Calculated properties

Formula; Case; Functional; Remark; Result
c-C(CHCH3)CHCH(O)CHCH/Ru(10-11); -; rev-vdW-DF2; -; "Bader charge on the adsorbate (net) -1.03 e; adsorption-induced work function change at a coverage of one adsorbate per 0.93 nm² -0.98 eV; highest-frequency harmonic mode of the adsorbate 3051 cm⁻¹"
CH3C(O)CC(CH)O* on Mo(110); -; rev-vdW-DF2; -; "Bader charge on the adsorbate (net) -2.50 e; adsorption-induced work function change at a coverage of one adsorbate per 1.12 nm² -0.40 eV; highest-frequency harmonic mode of the adsorbate 3043 cm⁻¹"
ZrCp2Cl2 adsorbed on hydroxylated α-Al2O3(0001), with 15.3 bridging OH per nm²; intact molecule, surface coverage 0.73 nm^-2; r2SCAN+rVV10; -; "Bader charge on the adsorbate (net, positive for electron loss) 0.00 e; VL shift upon adsorption 0.62 eV"
MeOH adsorbed on bare Si(100), with buckled dimers (p(2×2)); coverage 0.85 per nm², intact; r2SCAN+rVV10; -; "Bader charge on the adsorbate (net, positive for electron loss) -0.05 e; VL shift upon adsorption -0.78 eV"
[Al(NMe2)3]2 adsorbed on α-cristobalite SiO2(101) with 4.9 single silanols per nm²; intact molecule, surface coverage 0.61 nm^-2; r2SCAN+rVV10; -; "Bader charge on the adsorbate (net, positive for electron loss) 0.19 e; VL shift upon adsorption -0.72 eV"
atomic Cl adsorbed on Si-terminated C54-TiSi2(111) precovered with 3.7 N(CH3)2 per nm²; lateral cell area: 1.36 nm²; rev-vdW-DF2; -; "Bader charge on the adsorbate (net) -0.74 e; work function change upon adsorption, ΔΦ 0.31 eV; highest-frequency harmonic mode of the adsorbate 231 cm⁻¹"
N(CH3)2* on Si-terminated t-MoSi2(112); -; rev-vdW-DF2; -; "Bader charge on the adsorbate (net) -0.73 e; adsorption-induced work function change at a coverage of one adsorbate per 1.24 nm² -0.35 eV; highest-frequency harmonic mode of the adsorbate 3005 cm⁻¹"
CH2COH adsorbed on Ni(111); -; rev-vdW-DF2; -; "Bader charge on the adsorbate (net) -0.29 e; adsorption-induced work function change at a coverage of one adsorbate per 0.85 nm² -0.36 eV; highest-frequency harmonic mode of the adsorbate 3448 cm⁻¹"
CH3C(CH2)NH* on Cu(111); -; rev-vdW-DF2; -; "Bader charge on the adsorbate (net) -0.32 e; adsorption-induced work function change at a coverage of one adsorbate per 0.9 nm² -0.94 eV; highest-frequency harmonic mode of the adsorbate 3372 cm⁻¹"
CH3C(C)CH on N-terminated ε-TaN(10-11); -; rev-vdW-DF2; -; "Bader charge on the adsorbate (net) -0.83 e; adsorption-induced work function change at a coverage of one adsorbate per 1.12 nm² -0.41 eV; highest-frequency harmonic mode of the adsorbate 3050 cm⁻¹"
Hf(OEt)4 adsorbed on TiN(111), with a full layer of NH in the places of the next N; coverage 0.68 per nm², intact; r2SCAN+rVV10; an idealized termination; "Bader charge on the adsorbate (net, positive for electron loss) -0.12 e; adsorption-induced work function change 1.17 eV"
SiH2 adsorbed on Ni/Si-terminated NiSi(010) (axes b < a < c); -; rev-vdW-DF2; -; "Bader charge on the adsorbate (net) -0.03 e; adsorption-induced work function change at a coverage of one adsorbate per 1.16 nm² -0.16 eV; highest-frequency harmonic mode of the adsorbate 2101 cm⁻¹"